First-principles data

According to r2SCAN with HSE06's shift, Si0.69Al0.16Na0.15O1.695 glass (remark: a learned potential made the glass) has a theoretical optical band gap E_g from the Tauc plot of 6.62 eV and an index of refraction at 633 nm of 1.489.